Simulation summary

| Compound | Symmetry | System | Theory | Result |
|---|---|---|---|---|
| GaAlSb2 | #156 | - | r2SCAN | harmonic average of the effective mass of holes over crystal directions 0.142 m_e |
| Fe2CoPt2Ni3 | #47 | -2.25% [100] uniaxial strain, lateral dimensions fixed | EAM (force field) | strain energy per atom 3.979 meV/atom; uniaxial stress (tension positive) -4.907 GPa |